Calculated properties

When Cs2PoBr2Cl4 in I4/mmm is calculated with r²SCAN shifted to the HSE06 gap+SOC, the direct absorption onset at α = 1 μm⁻¹ is 2.96 eV, the calculated blueshift of the absorption onset from the bandgap is 0.39 eV, the direct absorption onset at α = 10 μm⁻¹ is 2.97 eV, the direct absorption coefficient at 589 nm is 0.00 per μm and the ideal solar conversion efficiency of a 0.5 micron thick PV cell without phonon-assisted absorption is 4.3 %. We ran r²SCAN+rVV10 shifted to the HSE06 gap on C4H3N3O4 in P21/c and found that its direct absorption onset at α = 1 μm⁻¹ is 3.93 eV, its calculated blueshift of the absorption onset from the bandgap is 0.12 eV, its direct absorption onset at α = 10 μm⁻¹ is 3.94 eV, its direct absorption coefficient at 589 nm is 0.00 per μm and its ideal solar conversion efficiency of a 0.5 micron thick PV cell without phonon-assisted absorption is 0.1 %.